First-principles data

DFT (PBEsol) predicts that In$_3$CdBa (I$\bar{4}$m2) (remark: without LO-TO splitting) has a highest Γ-point phonon frequency of 163 1/cm.